Calculations on PdAl (space group Pmmn) with EAM (force field) (remark: doubtful: it relaxed to a cell whose proportions differ from the given one's by over 8%; without LO-TO splitting) yield a top zone-centre optical mode of 283 cm^-1.

Calculations on IrNi3Ta2 (space group R-3m) (same cell size and shape as Ta2CoNi3) with r2SCAN meta-GGA (remark: without LO-TO splitting) yield a top zone-centre optical mode of 437 cm^-1.

Calculations on Ru9MoNb2 (space group P-3m1) with HSE06 hybrid DFT (remark: without LO-TO splitting) yield a top zone-centre optical mode of 224 cm^-1.

With DFT (PBEsol), we obtain for ZnTi4C2P (space group P-6m2) (remark: without LO-TO splitting) a top zone-centre optical mode of 621 cm^-1.